Simulation summary

Crystal & Symmetry & Case & Theory & Result \\
\hline
triclinic Y$_{2}$V$_{2}$O$_{7}$(01$\bar{1}$) slab & P$\bar{1}$, triclinic & top layer O, then 2 V & r²SCAN+U & calculated surface bandgap E$_{g}$ 0.77 eV \\
cubic Y2O3 & Ia-3 & Si on Y's site next to Si on Y's site & HSE06 hybrid DFT & M$_{tot}$ (q = +3) 1 μB; M$_{tot}$ (q = +2) 0 μB \\
walstromite (BaCa$_{2}$Si$_{3}$O$_{9}$) & - & N-on-O substitution, Wyckoff 2i, x = 0.14, y = 0.86, z = 0.35, growth conditions giving the defect its lowest formation energy & r²SCAN with HSE06 band edges & formation energy with the Fermi level at midgap 1.02 eV \\
EuAl3(BO3)4 & C2 & (110) surface, ending in O over O, B and EuO, from the bulk band edges & r2SCAN meta-GGA & electron affinity χ 6.74 eV \\
tetragonal Th$_{2}$N$_{2}$Te(103) slab & I4/mmm, tetragonal & top layer N, then Th$_{2}$Te, from the bulk band edges & r2SCAN meta-GGA & ionisation energy 4.35 eV \\
RbVBr3 & P63cm & (10-10) surface, ending in half a plane of Br over RbVBr, from the bulk band edges & HSE06 hybrid DFT & ionisation energy 6.16 eV \\
tetragonal LaY(AsO$_{4}$)$_{2}$(112) slab & I$\bar{4}$, tetragonal & top layer O, then O, from the bulk band edges & HSE06 hybrid DFT & ionisation energy 8.63 eV \\
YAg(CO3)2 & C2/c & (001) surface, ending in O over O and CO & r2SCAN meta-GGA & γ$_{surf}$ 0.53 J/m² \\